formula	symmetry	functional	result
ThPtAs	P3m1	r²SCAN	electrons per atom (filled shells, Th 6d) 2.7; band centre from the Fermi level (filled shells, Th 6d) -3.24 eV; electrons per atom (filled shells, Th 5f) 0.6; band centre from the Fermi level (filled shells, Th 5f) -2.40 eV; electrons per atom (filled shells, Pt 5d) 8.7; band centre from the Fermi level (filled shells, Pt 5d) -4.19 eV
LaPdGe3	P2/m	r²SCAN	electrons per atom (filled shells, La 5d) 2.1; band centre from the Fermi level (filled shells, La 5d) -2.52 eV; electrons per atom (filled shells, La 4f) 0.2; band centre from the Fermi level (filled shells, La 4f) -1.83 eV; electrons per atom (filled shells, Pd 4d) 9.2; band centre from the Fermi level (filled shells, Pd 4d) -3.85 eV
Ac(NO3)2Br	C2/c	r²SCAN	electrons per atom (filled shells, Ac 6d) 1.1; band centre from the valence band top (filled shells, Ac 6d) -3.90 eV; electrons per atom (filled shells, Ac 5f) 0.4; band centre from the valence band top (filled shells, Ac 5f) -3.23 eV; electrons per atom (filled shells, N 2p) 1.8; band centre from the valence band top (filled shells, N 2p) -8.31 eV
ZrTi2Ge	Cmcm	r²SCAN	electrons per atom (filled shells, Zr 4d) 3.1; band centre from the Fermi level (filled shells, Zr 4d) -1.69 eV; electrons per atom (filled shells, Ti 3d) 2.9; band centre from the Fermi level (filled shells, Ti 3d) -1.18 eV; electrons per atom (filled shells, Ge 4s) 1.4; band centre from the Fermi level (filled shells, Ge 4s) -8.85 eV
CeFe2Al10	Cmcm	r²SCAN	electrons per atom (filled shells, Al 3p) 2.1; band centre from the Fermi level (filled shells, Al 3p) -4.07 eV
Ti5Si	R32	r²SCAN	electrons per atom (filled shells, Ti 3d) 3.0; band centre from the Fermi level (filled shells, Ti 3d) -1.41 eV; electrons per atom (filled shells, Si 3p) 3.2; band centre from the Fermi level (filled shells, Si 3p) -3.37 eV
CrSb(SeO3)4	P2_1/c	r2SCAN+U	electrons per atom (filled shells, Cr 3d) 4.0; band centre from the valence band top (filled shells, Cr 3d) -1.98 eV; electrons per atom (filled shells, Sb 5s) 0.7; band centre from the valence band top (filled shells, Sb 5s) -10.02 eV; electrons per atom (filled shells, Sb 5p) 1.1; band centre from the valence band top (filled shells, Sb 5p) -6.35 eV
Pu2Cl3F2	C2/m	r2SCAN+U	electrons per atom (filled shells, F 2p) 5.5; band centre from the valence band top (filled shells, F 2p) -7.39 eV